Simulation summary

We ran Stillinger-Weber (force field) on ordered ZnS$_{0.5}$Se$_{0.5}$ (P$\bar{4}$m2) (+2.4% biaxial strain in the (110) plane, other dimensions held) and found that its elastic strain energy is 14.21 meV/atom and its mean in-plane stress σ$_{∥}$ (positive = tensile) is 4.223 GPa.

We ran PBEsol+D3(BJ) on Al$_{3}$NSb$_{2}$ (P3m1) (-3.6% biaxial strain in the (0001) plane) (remark: doubtful: it includes the strain energy of another functional's geometry) and found that its elastic strain energy is -12.59 meV/atom.

When alpha-elemental bismuth (-3% uniaxial strain along [1-100]) is calculated with PBEsol, the elastic strain energy is 5.392 meV/atom and the σ (uniaxial, tension positive) is -1.514 GPa.

When BaCu2SnSe4 (Ama2) (-2.4% biaxial strain in the (100) plane, other dimensions held) is calculated with PBE, the elastic strain energy is 7.917 meV/atom.

When Ti4C3 (R-3m) (-3% biaxial strain in the (10-10) plane) is calculated with PET-OMAD-S (machine-learned potential), the elastic strain energy is 13.98 meV/atom and the mean in-plane stress σ$_{∥}$ (positive = tensile) is -6.137 GPa.

When 2H-WTe2 (P63/mmc) (-3% biaxial strain in the (0001) plane) is calculated with PBE+rVV10L, the elastic strain energy is 23.39 meV/atom and the mean in-plane stress σ$_{∥}$ (positive = tensile) is -5.138 GPa.

When In2GaAlN4 (Pc) (+1.6% biaxial strain in the (001) plane) is calculated with PET-OMat-S+D3(BJ) (machine-learned potential), the elastic strain energy is 7.152 meV/atom and the mean in-plane stress σ$_{∥}$ (positive = tensile) is 5.286 GPa.

We ran SevenNet-0 (machine-learned potential) on Ta$_{9}$Co$_{2}$S$_{6}$ (P$\bar{6}$2m) (-0.75% biaxial strain in the (0001) plane) and found that its elastic strain energy is 0.470 meV/atom and its mean in-plane stress σ$_{∥}$ (positive = tensile) is -0.528 GPa.

When thallium hexachlorostannate (Tl$_{2}$SnCl$_{6}$) (Fm$\bar{3}$m) (-1.2% biaxial strain in the (001) plane) is calculated with LDA, the elastic strain energy is 1.152 meV/atom and the mean in-plane stress σ$_{∥}$ (positive = tensile) is -0.661 GPa.

We ran GFN1-xTB (tight binding) on willemite-II Si3N4 (I-43d) (+3% biaxial strain in the (111) plane) and found that its elastic strain energy is 24.46 meV/atom and its mean in-plane stress σ$_{∥}$ (positive = tensile) is 12.14 GPa.

When LuMnHg$_{2}$ (P4/mmm) (+2% biaxial strain in the (100) plane) is calculated with MACE-MPA-0 (machine-learned potential), the elastic strain energy is 4.132 meV/atom and the mean in-plane stress σ$_{∥}$ (positive = tensile) is 1.611 GPa.

When Sr2RuSnO6 (I4/m) (-0.5% biaxial strain in the (100) plane) is calculated with MACE-MPA-0 (machine-learned potential) (remark: not the ground state), the elastic strain energy is 0.497 meV/atom and the mean in-plane stress σ$_{∥}$ (positive = tensile) is -1.203 GPa.